With r2SCAN meta-GGA, we obtain for ordered Mg₀.₅Cd₀.₂₅Zn₀.₂₅Se (Cm) an effective mass of electrons of 0.17 m_0.